Simulation summary

When a (001) film of Ir2In5 (about 11 Å thick) is calculated with DFT (r2SCAN), the electron work function is 4.1 eV.

When the Cu3In (100) surface [No. 139] (d_slab = 7.6 Å) is calculated with r²SCAN+SOC, the electron work function is 4.5 eV.

We ran DFT (r2SCAN) on a (101) thin film of TiHg (approximately 14 Å thick, with Pd on the outermost Hg sites) (remark: doubtful) and found that its electron work function is 4.0 eV.

We ran DFT (LDA) on the (11-20) surface of CrV2MoN4 [P3m1] (6.8 Å film) and found that its electron work function is 4.4 eV.

We ran DFT (PBEsol) on the (110) surface of TiNbPdZn [P4mm] (4.0 Å film) and found that its electron work function is 4.1 eV.

When the IrPdSi2 (110) surface [No. 11] (d_slab = 8.8 Å) is calculated with DFT (PBEsol), the electron work function is 4.8 eV.

When the ZnInSn (110) surface [No. 216] (d_slab = 13.9 Å) is calculated with DFT (r2SCAN), the electron work function is 4.2 eV.

We ran hybrid DFT (HSE06) on the Ba3Zn4Ge2 (110) surface [No. 12] (d_slab = 12.4 Å) and found that its electron work function is 3.1 eV.

When the (001) surface of Au6Sn2Bi [C2/c] (14.0 Å film) is calculated with vdW-DF2, the electron work function is 4.5 eV.

When the Sc2Pt2Ga (100) surface [No. 71] (d_slab = 4.2 Å) is calculated with HISS+SOC, the electron work function is 4.0 eV.

We ran DFT (r2SCAN) on the CaCo2B2N (100) surface [No. 139] (d_slab = 3.4 Å) and found that its electron work function is 3.8 eV.

When the BaGa2Ge2 (10-11) surface [No. 164] (d_slab = 10.0 Å) is calculated with DFT (r2SCAN) (remark: doubtful), the electron work function is 3.3 eV.

We ran hybrid DFT (HSE06) on the (010) surface of Ba2SrPd [Immm] (6.1 Å film) and found that its electron work function is 2.3 eV.

When the SrZn3 (100) surface [No. 59] (d_slab = 6.4 Å) is calculated with HISS, the electron work function is 2.1 eV.

We ran r²SCAN+SOC on the (10-10) surface of VRu3 [P63/mmc] (9.3 Å film) and found that its electron work function is 4.6 eV.

When the Ba6Mg2In (100) surface [No. 69] (d_slab = 6.1 Å) is calculated with DFT (r2SCAN), the electron work function is 2.4 eV.

We ran DFT (PBEsol) on the SrPdNiZn (11-20) surface [No. 160] (d_slab = 8.5 Å) and found that its electron work function is 3.6 eV.

When the Zn2In3 (100) surface [No. 127] (d_slab = 7.2 Å) is calculated with hybrid DFT (HSE06), the electron work function is 4.2 eV.

We ran DFT (r2SCAN) on the Sc2AlN3 (100) surface [No. 11] (d_slab = 5.3 Å) and found that its electron work function is 3.3 eV.

When the BaVN3 (100) surface [No. 63] (d_slab = 4.2 Å) is calculated with DFT (PBEsol) (remark: doubtful: the cells may differ in a second way, such as a distortion that only some of them made, so their differences needn't come from the stated change), the electron work function is 2.9 eV.

We ran DFT (LDA) on the CaLaNiCu (110) surface [No. 38] (d_slab = 5.7 Å) and found that its electron work function is 2.5 eV.

We ran DFT (r2SCAN) on a nanosheet of Zr3VTe8 [No. 166] (1L nanosheet) and found that its electron work function is 5.3 eV.

We ran HISS on the Ba2SrTaO6 (010) surface [No. 12] (d_slab = 6.0 Å) and found that its electron work function is 5.7 eV.

When the Ta2Rh3 (010) surface [No. 43] (d_slab = 13.1 Å) is calculated with DFT (r2SCAN), the electron work function is 4.5 eV.